According to HSE06, a substitutional P impurity at the O site (PO) in indium gallium zinc oxide (P2/m) (ordered-cation cell, O site, neighbours 3 In + 1 Zn, d_avg = 2.12 Å, M = 0 μB (q = +7), M = 1 μB (q = +6), metastable at q = +7) (remark: it has rearranged away from the named sites; one charge is never the lowest (negative U); an unsure charge correction; one vibration describes it poorly; such barriers missed their lab check, and real ones can be far lower) has a classical capture barrier from the configuration-coordinate curves (hole capture at charge +6) of 0.15 eV. According to HISS, a missing Hf atom (VHf) in monoclinic hafnium(IV) oxide (P2₁/c) (total magnetic moment 1 μB for q = -1 and 0 μB for q = -2, metastable configuration at q = -2) (remark: one charge is never the lowest (negative U); one vibration describes it poorly; such barriers missed their lab check, and real ones can be far lower) has a classical capture barrier from the configuration-coordinate curves (electron capture at charge -1) of 0.74 eV and a Marcus capture barrier (electron capture at charge -1) of 0.31 eV. At the HISS level, Cr on Al's site in alpha-Al2O3 (R-3c) (net spin 4 μB at charge -1 and 5 μB at charge -2) (remark: such barriers missed their lab check, and real ones can be far lower) shows a classical capture barrier from the configuration-coordinate curves (electron capture at charge -1) of 0.14 eV and a Marcus capture barrier (electron capture at charge -1) of 0.13 eV. At the r2SCAN level, a substitutional Mn impurity at the Ga site (MnGa) in monoclinic gallium sesquioxide (on Ga bonded to 6 O at 2.00 Å on average, magnetization 4 μB per cell at charge 0 and 5 μB per cell at charge -1) (remark: from an extrapolated curve; such barriers missed their lab check, and real ones can be far lower) shows a classical capture barrier from the configuration-coordinate curves (electron capture at charge 0) of 0.23 eV and a Marcus capture barrier (electron capture at charge 0) of 0.22 eV. According to HSE06, a substitutional Re impurity at the Ga site (ReGa) in gallium mononitride (μ_tot(q = +1) = 1 μB, μ_tot(q = 0) = 0 μB) (remark: such barriers missed their lab check, and real ones can be far lower) has a classical capture barrier from the configuration-coordinate curves (electron capture at charge +1) of 0.01 eV and a Marcus capture barrier (electron capture at charge +1) of 0.01 eV. At the HSE06 level, an O interstitial (Oᵢ) in alpha-quartz silicon(IV) oxide (P3₂21) (total magnetic moment 1 μB for q = +1 and 0 μB for q = 0, metastable configuration at q = +1) (remark: from an extrapolated curve; such barriers missed their lab check, and real ones can be far lower) shows a classical capture barrier from the configuration-coordinate curves (hole capture at charge 0) of 0.05 eV and a Marcus capture barrier (hole capture at charge 0) of 0.06 eV. At the HSE06 level, Pd on Si's site in 4H-SiC (P63mc) (on the hexagonal site of Si, net spin 3 μB at charge -1 and 2 μB at charge -2) (remark: from an extrapolated curve; such barriers missed their lab check, and real ones can be far lower) shows a classical capture barrier from the configuration-coordinate curves (electron capture at charge -1) of 0.10 eV. According to r2SCAN, a substitutional In impurity at the Zr site (InZr) in monoclinic zirconium(IV) oxide (μ_tot(q = 0) = 1 μB, μ_tot(q = -1) = 0 μB) (remark: the same atoms are lower as another defect; depends on the cell's size; the host also self-traps holes; from an extrapolated curve; such barriers missed their lab check, and real ones can be far lower) has a classical capture barrier from the configuration-coordinate curves (hole capture at charge -1) of 0.04 eV and a Marcus capture barrier (hole capture at charge -1) of 0.04 eV. According to DD-r2SCAN, a substitutional Nb impurity at the Si site (NbSi) in beta-trisilicon tetranitride (μ_tot(q = -2) = 1 μB, μ_tot(q = -3) = 0 μB) (remark: one charge is never the lowest (negative U); one vibration describes it poorly; such barriers missed their lab check, and real ones can be far lower) has a classical capture barrier from the configuration-coordinate curves (electron capture at charge -2) of 0.33 eV. According to DD-r2SCAN, an As–C defect pair (AsSi–CSi) in elemental silicon (μ_tot(q = 0) = 1 μB, μ_tot(q = -1) = 0 μB) (remark: the pair isn't bound at some charges; such barriers missed their lab check, and real ones can be far lower) has a classical capture barrier from the configuration-coordinate curves (electron capture at charge 0) of 0.03 eV, a Marcus capture barrier (electron capture at charge 0) of 0.02 eV and a Marcus capture barrier (hole capture at charge -1) of 1.08 eV.